cubic In$_2$O$_3$ (Ia-3) doped with 1.9×10²¹ cm⁻³ Nb (6.25% of the In sites), periodic array of neutral dopants, site beside 6 O, at the undoped r2SCAN lattice, site symmetry 2 by r²SCAN (remark: not checked against measurements; another form is close in energy, and other methods may prefer it) → SOC-induced change in E$_F$ − E$_{CBM}$ (undoped host, rigid-band approximation, same electron concentration) -0.002 eV
SnO$_2$ (P42/mnm) doped on the O site at an atomic ratio Cl/(Cl + O) = 1.04% (5.7×10²⁰ cm⁻³), periodic array of neutral dopants, at the undoped r2SCAN lattice, site symmetry mm2 by r²SCAN (remark: not checked against measurements; another form is close in energy, and other methods may prefer it) → SOC-induced change in E$_F$ − E$_{CBM}$ (undoped host, rigid-band approximation, same electron concentration) -0.001 eV
β-phase Ga$_2$O$_3$ (C2/m) doped on Ga sites to Hf/(Hf + Ga) = 2.5 at.% (9.5×10²⁰ Hf atoms/cm³), periodic array of neutral dopants, site beside 6 O, at the undoped r2SCAN lattice by r²SCAN (remark: not checked against measurements) → SOC-induced change in E$_F$ − E$_{CBM}$ (undoped host, rigid-band approximation, same electron concentration) 0.000 eV
hexagonal GaN (P63mc) in which Cd substitutes for 2.08% of the Ga (dopant concentration 9.2×10²⁰ cm⁻³), neutral dopants in a periodic supercell, undoped r2SCAN lattice parameters by r²SCAN (remark: not checked against measurements) → spin-orbit correction to the Fermi level's depth below the valence band maximum of the undoped host with rigid bands at the same hole density 0.002 eV
arsenic-doped 2H-MoS$_2$ (P63/mmc) at a doping level of 3.7×10²⁰ atoms/cm³ (1% S-site substitution), regular array of neutral impurities in a bulk layered crystal clamped at its undoped r2SCAN+rVV10 lattice by r2SCAN on r2SCAN+rVV10 geometries (remark: not checked against measurements) → spin-orbit correction to the Fermi level's depth below the valence band maximum of the undoped host with rigid bands at the same hole density 0.000 eV
P-doped Si$_3$Ge (P-4m2) with 12.5% of the Ge sites substituted (1.5×10²¹ cm⁻³), atomically ordered alloy, neutral dopants on a regular lattice, r2SCAN cell of the dopant-free crystal by r²SCAN (remark: not checked against measurements) → SOC-induced change in E$_F$ − E$_{CBM}$ (undoped host, rigid-band approximation, same electron concentration) 0.000 eV
Ge (Fd-3m) with Tl on 1.56% of the Ge sites (6.8×10²⁰ cm⁻³), periodic array of neutral dopants, at the undoped r2SCAN lattice, conduction band edge taken at L by r²SCAN (remark: not checked against measurements) → spin-orbit correction to the Fermi level's depth below the valence band maximum of the undoped host with rigid bands at the same hole density 0.091 eV
P-4m2 Si$_3$Ge with 2.5×10²⁰ Te atoms/cm³ occupying 2.08% of the Ge positions, atomically ordered alloy, neutral dopants on a regular lattice, r2SCAN cell of the dopant-free crystal by r²SCAN (remark: not checked against measurements) → SOC-induced change in E$_F$ − E$_{CBM}$ (undoped host, rigid-band approximation, same electron concentration) -0.001 eV
arsenic-doped silicon (Fd-3m) with a substitutional dopant concentration of 9.2×10²⁰ cm⁻³ (1.85 at.%), neutral dopants in a periodic supercell, undoped r2SCAN lattice parameters by r²SCAN (remark: not checked against measurements) → SOC-induced change in E$_F$ − E$_{CBM}$ (undoped host, rigid-band approximation, same electron concentration) 0.000 eV
P-4m2 Si$_3$Ge with 3.8×10²⁰ Ga atoms/cm³ occupying 1.04% of the Si positions, ordered alloy, periodic array of neutral dopants, site beside 2 Si and 2 Ge, at the undoped r2SCAN lattice, site symmetry mm2 by r²SCAN (remark: not checked against measurements; another form is close in energy, and other methods may prefer it) → spin-orbit correction to the Fermi level's depth below the valence band maximum of the undoped host with rigid bands at the same hole density 0.036 eV
Si (Fd-3m) with Sb on 0.463% of the Si sites (2.3×10²⁰ cm⁻³), periodic array of neutral dopants, at the undoped r2SCAN lattice by r²SCAN (remark: not checked against measurements) → SOC-induced change in E$_F$ − E$_{CBM}$ (undoped host, rigid-band approximation, same electron concentration) 0.000 eV
Cd-doped InP (F-43m, 6.25% of In sites substituted, 1.2×10²¹ cm⁻³), periodic neutral dopants, pristine r2SCAN+rVV10 cell by r²SCAN (remark: not checked against measurements) → spin-orbit correction to the Fermi level's depth below the valence band maximum of the undoped host with rigid bands at the same hole density 0.029 eV
bulk SiGe (F-43m) in which 0.926% of the germanium sites are occupied by phosphorus (impurity density 2.2×10²⁰ cm⁻³), atomically ordered alloy, neutral dopants on a regular lattice, r2SCAN cell of the dopant-free crystal by r²SCAN (remark: not checked against measurements) → SOC-induced change in E$_F$ − E$_{CBM}$ (undoped host, rigid-band approximation, same electron concentration) 0.001 eV
niobium-doped 2H-MoS$_2$ (P63/mmc) at a doping level of 3.7×10²⁰ atoms/cm³ (2% Mo-site substitution), regular array of neutral impurities in a bulk layered crystal clamped at its undoped r2SCAN+rVV10 lattice by r2SCAN on r2SCAN+rVV10 geometries (remark: not checked against measurements) → spin-orbit correction to the Fermi level's depth below the valence band maximum of the undoped host with rigid bands at the same hole density 0.000 eV
2H-WS$_2$ (P63/mmc) with 12.5% of the W atoms replaced by Nb (2.3×10²¹ cm⁻³), regular array of neutral impurities in a bulk layered crystal clamped at its undoped r2SCAN+rVV10 lattice by r2SCAN on r2SCAN+rVV10 geometries (remark: not checked against measurements) → spin-orbit correction to the Fermi level's depth below the valence band maximum of the undoped host with rigid bands at the same hole density -0.058 eV
β-phase Ga$_2$O$_3$ (C2/m) doped on Ga sites to Hf/(Hf + Ga) = 1.67 at.% (6.3×10²⁰ Hf atoms/cm³), periodic array of neutral dopants, site beside 6 O, at the undoped r2SCAN lattice by r²SCAN (remark: not checked against measurements) → SOC-induced change in E$_F$ − E$_{CBM}$ (undoped host, rigid-band approximation, same electron concentration) 0.000 eV
SnO$_2$ (P42/mnm) doped on the Sn site at an atomic ratio Ta/(Ta + Sn) = 3.12% (8.6×10²⁰ cm⁻³), neutral dopants in a periodic supercell, undoped r2SCAN lattice parameters by r²SCAN (remark: not checked against measurements) → SOC-induced change in E$_F$ − E$_{CBM}$ (undoped host, rigid-band approximation, same electron concentration) -0.001 eV
3C-SiC (F-43m) containing 3.0×10²¹ cm⁻³ of substitutional B_Si (6.25% of the Si sublattice), neutral dopants in a periodic supercell, undoped r2SCAN lattice parameters by r²SCAN (remark: not checked against measurements) → spin-orbit correction to the Fermi level's depth below the valence band maximum of the undoped host with rigid bands at the same hole density 0.005 eV
bulk InAs (F-43m) in which 3.7% of the arsenic sites are occupied by tellurium (impurity density 6.6×10²⁰ cm⁻³), periodic neutral dopants, pristine r2SCAN+rVV10 cell by r²SCAN (remark: not checked against measurements) → SOC-induced change in E$_F$ − E$_{CBM}$ (undoped host, rigid-band approximation, same electron concentration) -0.002 eV
Zn-site-doped ZnO (P63mc, [Mo]/([Mo]+[Zn]) = 2.78%, N_Mo = 1.2×10²¹ cm⁻³), periodic dopant array, charge state q = 0, cell fixed to the undoped r2SCAN lattice, local symmetry 3m by r²SCAN (remark: not checked against measurements) → SOC-induced change in E$_F$ − E$_{CBM}$ (undoped host, rigid-band approximation, same electron concentration) 0.000 eV
P-doped Si$_3$Ge (P-4m2) with 4.17% of the Si sites substituted (1.5×10²¹ cm⁻³), ordered alloy, periodic array of neutral dopants, site beside 4 Si, at the undoped r2SCAN lattice, site symmetry -42m by r²SCAN (remark: not checked against measurements; another form is close in energy, and other methods may prefer it) → SOC-induced change in E$_F$ − E$_{CBM}$ (undoped host, rigid-band approximation, same electron concentration) 0.000 eV
C2/m β-Ga$_2$O$_3$ with 8.33% Ce-for-Ga substitution (3.2×10²¹ dopants per cm³), periodic array of neutral dopants, site beside 6 O, at the undoped r2SCAN lattice by r²SCAN (remark: not checked against measurements; dopant states pin the Fermi level, so the carrier count is an estimate) → SOC-induced change in E$_F$ − E$_{CBM}$ (undoped host, rigid-band approximation, same electron concentration) 0.000 eV
niobium-doped 2H-MoTe$_2$ (P63/mmc) at a doping level of 4.1×10²⁰ atoms/cm³ (3.12% Mo-site substitution), regular array of neutral impurities in a bulk layered crystal clamped at its undoped r2SCAN+rVV10 lattice by r2SCAN on r2SCAN+rVV10 geometries (remark: not checked against measurements) → spin-orbit correction to the Fermi level's depth below the valence band maximum of the undoped host with rigid bands at the same hole density -0.017 eV
P-4m2 Si$_3$Ge with 2.5×10²⁰ Al atoms/cm³ occupying 0.694% of the Si positions, ordered alloy, periodic array of neutral dopants, site beside 2 Si and 2 Ge, at the undoped r2SCAN lattice, site symmetry mm2 by r²SCAN (remark: not checked against measurements; another form is close in energy, and other methods may prefer it) → spin-orbit correction to the Fermi level's depth below the valence band maximum of the undoped host with rigid bands at the same hole density 0.035 eV